First-principles data

At the rVV10 level, BrCoF in P2_1/m shows a volume per atom of 17.9 Å³/atom.
According to TASK, O8PbSi2Sn in Cmm2 (lattice parameters set to SnGeSi2O8 values) has a calculated energy band gap of 3.19 eV.
According to r2SCAN, the magnesium zinc tin oxide Mg2ZnSn3O6 in Fmm2 has a volume per atom of 16.5 Å³/atom.
At the MS-B86bl level, intermetallic PtIn in R-3m shows a DOS near EF (about ±0.4 eV) of 0.359 states/eV per atom.